hexagonal HfZr (P-6m2), neutral zirconium on the hafnium site, under +3% of biaxial strain in the (0001) plane, 36-atom cell, Hf-rich by TPSS (remark: doubtful: it includes the strain energy of another functional's geometry) -> defect formation enthalpy ΔHf 0.0 eV
hexagonal Ti4SnPN2 (P-6m2) by PBEsol -> volume 13 Å³/atom
MnTe2 (P-3m1), sheet, 2 layers by r2SCAN+rVV10 -> magnetization M 1.0 μ_B/atom
orthorhombic SrRh2B2 (Fddd), carbon incorporated on the boron sublattice, 1 in 12 by HSE06 -> substitution energy 1.6 eV
orthorhombic La2YPt4Ga3 (C222), neutral vacant platinum site (site 3 of 3), 30-atom cell by rev-vdW-DF2 -> electronic density of states near the Fermi level (within about 0.4 eV) 0.687 states/eV per atom
ScRu2Bi, (110)-oriented film, about 9 Å thick, with Fe for the outermost Ru by HSE06 -> magnetization M 0.8 μ_B/atom
Na3Sr3Sb2Bi, (10-10)-oriented film, about 14 Å thick (on the ordered crystal's own axes) by HISS -> theoretical energy gap 1.0 eV
HfNi2Si2 (P4/nmm) by HISS -> electronic density of states near the Fermi level (within about 0.4 eV) 0.308 states/eV per atom
monoclinic Ga3Al3N5P (Cm), neutral vacant nitrogen site (site 4 of 5), 36-atom cell by HSE06 -> theoretical energy separation between the highest filled and lowest empty states 0.000 eV
tetragonal Ni5AlSe2 (I4/mmm), nanosheet, 2 layers by vdW-DF3-opt1 -> cleavage energy 0.4 J/m²
La2OS2 (Cmc21), (010) surface, 15.3 Å film by HSE06 -> surface energy σ 0.8 J/m²
rhombohedral Na3InCl6 (R3), neutral indium on the sodium site (site 3 of 3), 30-atom cell by HSE06 -> theoretical largest spacing between adjacent energy levels near the Fermi level 3.309 eV, theoretical energy separation between the highest filled and lowest empty states 3.309 eV